Simulation summary

[optPBE-vdW] intermetallic W8CoNi [P4/m, no. 83], m/n superlattice, m = 1, n = 1: density of states within about 0.4 eV of the Fermi energy = 0.947 states/eV per atom, spin polarization ratio near the Fermi energy = -6.09 %, largest on-site spin moment = 1.175 μB
[r2SCAN+rVV10] TiMo [Pmmm], 1 + 1 superlattice: density of states within about 0.4 eV of the Fermi energy = 1.151 states/eV per atom